| compound | symmetry | theory | result |
|---|---|---|---|
| calcium platinum phosphide CaPt5P2 | Immm, orthorhombic | r²SCAN | Im ε_inter at ħω = 3 eV 10; Im ε_inter at ħω = 5 eV 7.3 |
| HfZrAuN | Cmcm | r²SCAN | Im ε_inter at ħω = 0.5 eV 40; Im ε_inter at ħω = 0.75 eV 38; Im ε_inter at ħω = 1 eV 31; Im ε_inter at ħω = 1.25 eV 27; Im ε_inter at ħω = 1.5 eV 29; Im ε_inter at ħω = 2 eV 21 |